Computed values

compound, space group, case, functional, remark, result
Pb2ZrO2Se2, I4/mmm, +3% uniaxial deformation along [110], DD-r²SCANH, -, calculated Eg (direct) 2.524 eV
Sn2TiS2Se4, P-3m1, -, optPBE-vdW, -, cell volume per atom 25.3 Å^3/atom
Hf4C2AsS, P-6m2, -, DFT (r2SCAN), -, reflectance R at λ = 589 nm 43.50 %; refractive index at 589 nm 2.869; extinction coefficient at 589 nm 2.311; refractive index at 193 nm 2.192; extinction coefficient at 193 nm 1.727
In4P3As, R3m, -, DFT (r2SCAN), doubtful, static dielectric constant 13.4